Ru(CH3NC(CH3)NCH2)(Me-amd)(CO)2 adsorbed on Ru(0001), Me-amd: N,N'-dimethylacetamidinate / rev-vdW-DF2 (remark: some starts fell apart, so it may be short-lived) / largest Ru-N bond length inside the adsorbate 2.21 Å / largest C-O bond length inside the adsorbate 1.20 Å